Calculations on the band of the rock of CH2 bonded to C and N (mixed with the rock of CH3 bonded to C; the 2nd highest in wavenumber of 3 such; one mode per cell) at the reacting site after the step O-H* + Hf(NEt2)4 → O-Hf(NEt2)3* + HNEt2 on α-cristobalite SiO2(101) surface with 4.9 single silanol groups per nm² (simulation cell of 1.6 nm²) with rev-vdW-DF2 (remark: not checked against measurements; the product may have lower forms) yield an out-of-plane IR intensity per cell of 3.3 km/mol.
With r²SCAN+rVV10, we obtain for the band of the Si-H stretch of SiH bonded to three Si (one mode per cell) at the reacting site after the step Ge2H6(g) → Ge2H5* + H* (at two bonded surface atoms (bare Si and bare Si)) on otherwise H-covered Si(110) (1.3 nm² cell) (remark: not checked against measurements; the product may have lower forms) an out-of-plane IR intensity per cell of 8.3 km/mol.